Calculated properties

* Pd2AgSn (space group Fm-3m): GGA-PBEsol DOS within ~0.2 eV of E$_F$ 0.382 states/eV per atom, mean magnitude of the group velocity on the Fermi surface 9.397 10⁵ m/s, Hill shear modulus 24.51 GPa, polycrystalline Young's modulus (Hill) 69.88 GPa, elastic modulus C$_{11}$ 158.6 GPa, elastic modulus C$_{12}$ 154.6 GPa
* As2 Cu1 Ni1 Sr2 (space group P-6m2): r2SCAN+rVV10 DOS within ~0.2 eV of E$_F$ 0.447 states/eV per atom
* silver gallium telluride (space group R3m), lattice fixed to that of AgInTe$_2$: HSE DOS within ~0.2 eV of E$_F$ 0.143 states/eV per atom
* MoNbAl6 (space group C2/m): PBEsol+SOC DOS within ~0.2 eV of E$_F$ 0.283 states/eV per atom, largest single-site spin moment (m$_{max}$) 0.399 Bohr magnetons, largest orbital moment magnitude on any atom 0.000 Bohr magnetons
* Ag4 B1 Ni2 Ti2 (space group I4/mmm), lattice fixed to that of Ti$_2$Rh$_4$Ni$_2$B: rMS-RPBEl DOS within ~0.2 eV of E$_F$ 0.819 states/eV per atom, spin polarisation in the vicinity of the Fermi level 40.33 %, largest single-site spin moment (m$_{max}$) 1.113 Bohr magnetons
* Mo1 Ta3 W4 (space group Cmmm): GGA-PBEsol DOS within ~0.2 eV of E$_F$ 0.471 states/eV per atom
* B2 In1 Se1 Zr4 (space group P-6m2): WC DOS within ~0.2 eV of E$_F$ 0.502 states/eV per atom
* Al1 Re2 (space group I4/mmm): r²SCAN DOS within ~0.2 eV of E$_F$ 0.447 states/eV per atom, ħω_p (directional average) 4.860 eV, intraband plasma energy for polarisation parallel to the basal plane 5.086 eV, c-axis unscreened plasma energy 4.373 eV, ρ × λ (directional average) 12.02 10⁻¹⁶ Ω m², in-plane ρλ product 11.34 10⁻¹⁶ Ω m²
* Ba1 Mg1 Pd2 Zn2 (space group P-3m1), biaxial ε$_∥$ = +1%, (11-20) plane: GAM DOS within ~0.2 eV of E$_F$ 0.473 states/eV per atom, elastic strain energy 0.850 meV per atom, mean in-plane normal stress in the tension-positive convention 0.704 GPa
* EuC2 (space group I4/mmm), +2% biaxial strain in the (001) plane: r²SCAN (remark: doubtful: the average over energy may be far from the value at the Fermi level itself, and can even change the other way) DOS within ~0.2 eV of E$_F$ 1.642 states/eV per atom, mean magnitude of the group velocity on the Fermi surface 0.713 10⁵ m/s, spin polarisation in the vicinity of the Fermi level 94.03 %
* Br4 Pd1 (space group I4$_1$md): GGA-PBEsol DOS within ~0.2 eV of E$_F$ 0.973 states/eV per atom
* Ag1 Cu1 Zn2 (space group P6$_3$/mmc), lattice fixed to that of MgCuZn$_2$: HLE17 DOS within ~0.2 eV of E$_F$ 0.323 states/eV per atom
* ordered TlOCl$_{0.5}$I$_{0.5}$ (space group Pmm2), biaxial ε$_∥$ = +3.6%, (001) plane: PBEsol+D3 DOS within ~0.2 eV of E$_F$ 0.150 states/eV per atom
* Pt5Cd (space group C2/m): HSE DOS within ~0.2 eV of E$_F$ 0.702 states/eV per atom
* WMoSn (space group I4/mmm), +1% biaxial strain in the (001) plane: optB88-vdW DOS within ~0.2 eV of E$_F$ 0.362 states/eV per atom
* In1 Ru1 Zn1 Zr1 (space group F-43m): r²SCAN DOS within ~0.2 eV of E$_F$ 0.803 states/eV per atom, mean magnitude of the group velocity on the Fermi surface 3.290 10⁵ m/s, ħω_p (directional average) 4.059 eV, ρ × λ (directional average) 11.54 10⁻¹⁶ Ω m²
* Sr2NiSi3 (space group Pmm2): MS-PBEl DOS within ~0.2 eV of E$_F$ 0.355 states/eV per atom
* BaMg3La2 (space group P4/mmm), -3% uniaxial strain along [110]: r²SCAN DOS within ~0.2 eV of E$_F$ 0.897 states/eV per atom, elastic strain energy 4.233 meV per atom, uniaxial stress (+ tensile, − compressive) -1.332 GPa
* ruthenium aluminide (space group Pmmn): SOGGA DOS within ~0.2 eV of E$_F$ 1.031 states/eV per atom, mean magnitude of the group velocity on the Fermi surface 3.234 10⁵ m/s
* O1 Sc6 Sn2 (space group Fm-3m): DFT-LDA DOS within ~0.2 eV of E$_F$ 1.214 states/eV per atom
* LuPtP (space group P-6m2), on the lattice of YPtP: r²SCAN DOS within ~0.2 eV of E$_F$ 0.334 states/eV per atom, mean magnitude of the group velocity on the Fermi surface 6.404 10⁵ m/s
* In1 Ir1 Rh1 Ti1 (space group I-4m2), biaxial ε$_∥$ = +0.5%, (001) plane: SCAN DOS within ~0.2 eV of E$_F$ 0.279 states/eV per atom, mean magnitude of the group velocity on the Fermi surface 6.540 10⁵ m/s
* Au1 Ga1 Zr2 (space group Cmmm): r²SCAN DOS within ~0.2 eV of E$_F$ 0.729 states/eV per atom, mean magnitude of the group velocity on the Fermi surface 4.577 10⁵ m/s, ħω_p (directional average) 5.138 eV, ρ × λ (directional average) 10.71 10⁻¹⁶ Ω m²
* B1 indium(III) arsenide, -4.5% [110] uniaxial strain, lateral dimensions fixed: HSE DOS within ~0.2 eV of E$_F$ 0.445 states/eV per atom, mean magnitude of the group velocity on the Fermi surface 8.958 10⁵ m/s, uniaxial stress (+ tensile, − compressive) -6.174 GPa